Simulation summary

Crystal & Space group & Theory & Remark & K/μ & Longitudinal wave velocity [km/s] & v$_t$ [km/s] & Average speed of sound [km/s] & Characteristic Debye temperature Θ [K] & Theoretical minimum κ$_L$ [W/(m·K)] \\
\hline
tetragonal Sc$_3$TiCo$_4$ & P4/mmm, #123 & r2SCAN & metallic, and in good metals electrons carry most of the heat & 1.57 & 6.01 & 3.53 & 3.91 & 473 & 1.2 \\
monoclinic Sr$_3$Pd$_2$Ga$_4$ & C2/m, #12 & r2SCAN & metallic, and in good metals electrons carry most of the heat & 2.45 & 3.69 & 1.90 & 2.13 & 217 & 0.49 \\
rhombohedral Na$_2$Li$_5$Sn$_4$ & R$\bar{3}$m, #166 & r2SCAN & metallic, and in good metals electrons carry most of the heat & 2.16 & 3.34 & 1.79 & 2.00 & 208 & 0.47 \\
rhombohedral Sr$_3$CaSi$_8$ & R32, #155 & r2SCAN & metallic, and in good metals electrons carry most of the heat & 1.99 & 5.82 & 3.19 & 3.56 & 374 & 0.84 \\
orthorhombic Ba$_3$MgGeN$_4$ & Pnna, #52 & r2SCAN & - & 2.18 & 4.50 & 2.40 & 2.68 & 302 & 0.74 \\
TlSO3F & Pnma, #62 & r2SCAN & - & 2.99 & 2.57 & 1.24 & 1.39 & 164 & 0.44 \\
Ti2Ga3Al3 & Pmmm & r2SCAN & metallic, and in good metals electrons carry most of the heat & 1.88 & 6.08 & 3.39 & 3.78 & 453 & 1.2 \\
rhombohedral Zr$_2$Nb$_3$Fe & R$\bar{3}$m, #166 & r2SCAN & metallic, and in good metals electrons carry most of the heat & 2.94 & 5.21 & 2.52 & 2.84 & 317 & 0.81 \\
rhombohedral SrAsH & R3m, #160 & r2SCAN & - & 1.57 & 4.09 & 2.40 & 2.66 & 281 & 0.62 \\
PdGeSe4 & P2/m & r2SCAN+rVV10 & - & 1.67 & 3.27 & 1.89 & 2.10 & 221 & 0.49 \\
hexagonal Ba$_4$Ta$_2$O$_9$ & P6$_3$/m, #176 & r2SCAN & - & 2.38 & 4.42 & 2.30 & 2.57 & 293 & 0.74 \\
CeNi9In2 & P4/mbm & r2SCAN & metallic, and in good metals electrons carry most of the heat & 2.26 & 5.20 & 2.75 & 3.07 & 384 & 1.1 \\
CaCuSeF & P4/nmm & r2SCAN & - & 2.16 & 4.83 & 2.59 & 2.89 & 339 & 0.86 \\
monoclinic Cu$_2$UO$_2$(PO$_4$)$_2$ & C2/m, #12 & r2SCAN & - & 2.45 & 5.19 & 2.67 & 2.99 & 378 & 1.1 \\
triclinic Lu$_4$Zr$_3$O$_{12}$ & P$\bar{1}$, #2 & r2SCAN & - & 2.27 & 5.98 & 3.15 & 3.52 & 450 & 1.3 \\
hexagonal Y$_3$Mg$_3$RhPt$_2$ & P$\bar{6}$2m, #189 & r2SCAN & metallic, and in good metals electrons carry most of the heat & 3.07 & 4.19 & 1.99 & 2.24 & 242 & 0.60 \\
monoclinic BAsO$_3$ & P2$_1$/c, #14 & r2SCAN+rVV10 & - & 1.49 & 3.69 & 2.20 & 2.43 & 312 & 0.84 \\
orthorhombic Ca$_4$Ag$_3$Au & Pmm2, #25 & r2SCAN & metallic, and in good metals electrons carry most of the heat & 2.53 & 3.45 & 1.75 & 1.97 & 197 & 0.44 \\
monoclinic Pd$_2$Se$_3$S & C2/m, #12 & r2SCAN+rVV10 & metallic, and in good metals electrons carry most of the heat & 2.14 & 3.75 & 2.02 & 2.25 & 250 & 0.60 \\
CuSF & P-1 & r2SCAN & - & 2.58 & 4.86 & 2.45 & 2.75 & 339 & 0.93 \\
orthorhombic VMn$_2$NiP$_2$ & Pmc2$_1$, #26 & r2SCAN & metallic, and in good metals electrons carry most of the heat & 1.31 & 6.10 & 3.75 & 4.14 & 535 & 1.4 \\
Ba9As4S15 & R3m & r2SCAN+rVV10 & - & 2.13 & 3.79 & 2.04 & 2.27 & 219 & 0.46 \\
SrCa2LaSe4 & P2/m & r2SCAN+rVV10 & metallic, and in good metals electrons carry most of the heat & 1.61 & 4.68 & 2.73 & 3.03 & 299 & 0.62 \\
C16H17NO4SZn & P21 & r2SCAN+rVV10 & - & 2.24 & 3.42 & 1.81 & 2.02 & 281 & 0.85 \\